compound; system; functional; R(Si-Ge) in the transition-state geometry, new bond [Å]; R(H-Si) in the transition-state geometry, new bond [Å]; TS bond length of the Si–H bond that is cleaved [Å]; lower bound on the TS imaginary frequency [1/cm]
otherwise H-covered Si(001)-2×1; "reaction Si3H8(g) → SiH(SiH3)2* + H* (dissociative adsorption; SiH(SiH3)2 goes to the Ge atom and H to the Si atom) at the two atoms of one dimer (bare Si and bare Ge), 2.36 nm² cell"; r2SCAN+rVV10; 2.90; 1.60; 1.75; 103